{"formula": "Mg3Pt7", "case": "film, in (100) orientation,, approx. thickness: 14 Å, orientation: {110} (parent cubic basis), substitution: Zn for outermost Mg", "xc": "PBEsol", "mean NN distance [Å]": 2.665, "geometric thickness (center to center of the outermost atoms) [Å]": 12.19, "nearest-neighbour separation between a substitutional atom and the host film [Å]": 2.635}
{"formula": "BaRh2Zn", "sg": "R-3m, #166", "case": "(11-20) surface, 4.4 Å thick", "xc": "r²SCAN", "mean NN distance [Å]": 2.600, "vertical distance between the film's topmost and bottommost nuclei [Å]": 2.564, "closest atom–atom distance [Å]": 2.410}
{"formula": "WPt4", "sg": "I4/m, #87", "case": "(110) surface, 8.8 Å thick", "xc": "r²SCAN", "mean NN distance [Å]": 2.656, "vertical distance between the film's topmost and bottommost nuclei [Å]": 7.582, "closest atom–atom distance [Å]": 2.635}
{"formula": "RbScGeCl6", "sg": "P312, #149", "case": "(11-20) surface, 10.0 Å thick", "xc": "r²SCAN", "mean NN distance [Å]": 2.509, "vertical distance between the film's topmost and bottommost nuclei [Å]": 10.10, "closest atom–atom distance [Å]": 2.277}
{"formula": "Sr2NiCu3Si2", "sg": "P3m1, #156", "case": "(11-20) surface, 4.1 Å thick", "xc": "r²SCAN", "mean NN distance [Å]": 2.465, "vertical distance between the film's topmost and bottommost nuclei [Å]": 2.285, "closest atom–atom distance [Å]": 2.195}
{"formula": "BaPdCuSi", "sg": "R3m", "case": "(11-20) surface, 4.2 Å film", "xc": "r²SCAN", "mean NN distance [Å]": 2.557, "vertical distance between the film's topmost and bottommost nuclei [Å]": 2.392, "closest atom–atom distance [Å]": 2.290}
{"formula": "La2Al2Se", "case": "(11-20) film, about 9 Å thick (on the ordered crystal's own axes), with Lu for the outermost La", "xc": "PBEsol", "mean NN distance [Å]": 2.761, "geometric thickness (center to center of the outermost atoms) [Å]": 6.747, "nearest-neighbour separation between a substitutional atom and the host film [Å]": 2.852}
{"formula": "NbCoGe", "sg": "F-43m", "case": "(110) surface, 6.0 Å film", "xc": "r²SCAN", "mean NN distance [Å]": 2.375, "vertical distance between the film's topmost and bottommost nuclei [Å]": 4.042, "closest atom–atom distance [Å]": 2.345}
{"formula": "CaTaN2", "sg": "R-3m, #166", "case": "(10-10) surface, 4.5 Å thick", "xc": "r²SCAN", "mean NN distance [Å]": 2.056, "vertical distance between the film's topmost and bottommost nuclei [Å]": 4.434, "closest atom–atom distance [Å]": 1.847}
{"formula": "Mg6Si2N", "sg": "Fm-3m, #225", "case": "(111) surface, 4.9 Å thick", "xc": "r²SCAN", "mean NN distance [Å]": 2.290, "vertical distance between the film's topmost and bottommost nuclei [Å]": 2.464, "closest atom–atom distance [Å]": 2.107}
{"formula": "NbVMn2", "case": "film, in (110) orientation,, approx. thickness 10 Å, Fe instead of the outermost Mn", "xc": "PBEsol", "mean NN distance [Å]": 2.451, "geometric thickness (center to center of the outermost atoms) [Å]": 8.543, "nearest-neighbour separation between a substitutional atom and the host film [Å]": 2.351}
{"formula": "ScAgAs2", "case": "film, in (101) orientation,, thickness ≈ 11 Å, indices referred to the ordered cell, Li substituted for the outermost Ag", "xc": "PBEsol", "mean NN distance [Å]": 2.655, "geometric thickness (center to center of the outermost atoms) [Å]": 9.429, "nearest-neighbour separation between a substitutional atom and the host film [Å]": 2.620}
{"formula": "Ta7Mo", "sg": "R-3m, #166", "case": "(11-20) surface, 11.5 Å thick", "xc": "r²SCAN", "mean NN distance [Å]": 2.746, "vertical distance between the film's topmost and bottommost nuclei [Å]": 9.149, "closest atom–atom distance [Å]": 2.702}
{"formula": "LiSnS2", "sg": "R-3m, #166", "case": "(10-10) surface, 8.7 Å thick", "xc": "r²SCAN", "mean NN distance [Å]": 2.470, "vertical distance between the film's topmost and bottommost nuclei [Å]": 9.009, "closest atom–atom distance [Å]": 2.348}
{"formula": "orthorhombic BiVO4", "case": "(010) surface, 17.8 Å thick", "xc": "HSE06", "mean NN distance [Å]": 1.797, "vertical distance between the film's topmost and bottommost nuclei [Å]": 16.63, "closest atom–atom distance [Å]": 1.630}
{"formula": "Ca2Pd2Au3", "sg": "C2/m, #12", "case": "(100) surface, 13.4 Å thick", "xc": "r²SCAN", "mean NN distance [Å]": 2.742, "vertical distance between the film's topmost and bottommost nuclei [Å]": 11.46, "closest atom–atom distance [Å]": 2.687}